Q: What does DFT-r2SCAN give for HfRu2Al10 (Cmcm)?
A: The interband ε2 (0.5 eV) is 53, the interband ε2 (0.75 eV) is 58, the interband ε2 (1 eV) is 45, the interband ε2 (1.25 eV) is 32, the interband ε2 (1.5 eV) is 28 and the interband ε2 (2 eV) is 26.

Q: What does DFT-r2SCAN give for BiO₈TlW₂ (C2/c)?
A: The electrons per atom (filled shells, Tl 6s) is 1.9, the band centre from the valence band top (filled shells, Tl 6s) is -2.47 eV, the electrons per atom (filled shells, Tl 6p) is 0.5, the band centre from the valence band top (filled shells, Tl 6p) is -3.35 eV, the electrons per atom (filled shells, Bi 6s) is 1.8 and the band centre from the valence band top (filled shells, Bi 6s) is -7.86 eV.

Q: What does DFT-r2SCAN give for BiPt₄Sn₃Sr₂ (P4̄m2)?
A: The reflectance (450 nm) is 45 %, the reflectance (550 nm) is 59 %, the reflectance (633 nm) is 64 % and the reflectance (650 nm) is 64 %.

Task: estimate the DFT-r2SCAN result for BiCuS₃Sr (Cmcm).
Answer: volume 22.7 Å³ per atom